DFT results

ZnSnSb2(100) [I-42d]/AgI(100) [F-43m] junction, lattice match 2 by r²SCAN+rVV10 (remark: not checked against measurements) -> conduction band offset of ZnSnSb2 with respect to AgI -0.12 eV
P21/c ZrO2(11-1) on Pm-3m CsPbF3(100) by r²SCAN+rVV10 with HSE06 band edges (remark: this method missed its lab check) -> conduction band offset of ZrO2 with respect to CsPbF3 0.92 eV
Bi4Si3O12(110) [I-43d]/BeSe(110) [F-43m] junction by r²SCAN+rVV10 with HSE06 band edges (remark: this method missed its lab check) -> conduction band offset of Bi4Si3O12 with respect to BeSe -0.86 eV
SrMg2Sb2(0001) [P-3m1]/PbClF(001) [P4/nmm] junction by r²SCAN+rVV10 with HSE06 band edges (remark: this method missed its lab check) -> conduction band offset of SrMg2Sb2 with respect to PbClF 0.82 eV
MoS2(0001) [P6_3/mmc]/PbS(111) [Fm-3m] junction by r²SCAN+rVV10 with HSE06 band edges (remark: this method missed its lab check) -> conduction band offset of MoS2 with respect to PbS -0.03 eV
AlAs(100) [F-43m]/Pb2ZrTiO6(110) [I4mm] [perovskite (100)] junction by r²SCAN+rVV10 with HSE06 band edges (remark: this method missed its lab check) -> conduction band offset of AlAs with respect to Pb2ZrTiO6 1.05 eV
Bi2Te2Se(0001) [R-3m]/BN(0001) [P6_3/mmc] junction by r²SCAN+rVV10 with HSE06 band edges (remark: this method missed its lab check) -> conduction band offset of Bi2Te2Se with respect to BN -3.93 eV
CuRhO2(10-14) [R-3m]/Ca4As2O(001) [I4/mmm] junction by r²SCAN+rVV10 with HSE06 band edges (remark: this method missed its lab check) -> conduction band offset of CuRhO2 with respect to Ca4As2O -0.15 eV
ZnSnF6(01-12) [R-3]/BiAlO3(11-20) [R3c] junction by r²SCAN+rVV10 with HSE06 band edges -> conduction band offset of ZnSnF6 with respect to BiAlO3 -0.37 eV
I4/mmm Bi2O2Se(103) on I4/mmm Cs2HgO2(101) by r²SCAN+rVV10 with HSE06 band edges -> conduction band offset of Bi2O2Se with respect to Cs2HgO2 -0.94 eV
Sc2Si2O7(010) [C2/m]/PbS(111) [Fm-3m] junction by r²SCAN+rVV10 with HSE06 band edges (remark: this method missed its lab check) -> conduction band offset of Sc2Si2O7 with respect to PbS 2.52 eV
AgYTe2(001) [P-42_1m]/GeO2(10-11) [P3_121] junction by r²SCAN+rVV10 with HSE06 band edges (remark: this method missed its lab check) -> conduction band offset of AgYTe2 with respect to GeO2 -0.15 eV
Bi12GeO20(110) [I23]/In2O3(110) [Ia-3] junction by r²SCAN+rVV10 with HSE06 band edges (remark: this method missed its lab check) -> conduction band offset of Bi12GeO20 with respect to In2O3 1.62 eV
GaS(0001) [P6_3/mmc]/PbSe(100) [Fm-3m] junction by r²SCAN+rVV10 with HSE06 band edges (remark: this method missed its lab check) -> conduction band offset of GaS with respect to PbSe 0.51 eV
Fm-3m PbSe(100) on Fm-3m CoO(100) by r²SCAN+rVV10 with HSE06 band edges (remark: this method missed its lab check) -> conduction band offset of PbSe with respect to CoO -2.85 eV
Pb2ZrTiO6(110) [I4mm] [perovskite (100)]/Sb2Se3(100) [Pnma] junction by r²SCAN+rVV10 with HSE06 band edges (remark: this method missed its lab check) -> conduction band offset of Pb2ZrTiO6 with respect to Sb2Se3 1.30 eV